| compound | space group | theory | ΔE<sub>f</sub> [eV atom⁻¹] |
|---|---|---|---|
| CaSnS2 | Pmmn | vdW-DF-cx | -1.35 |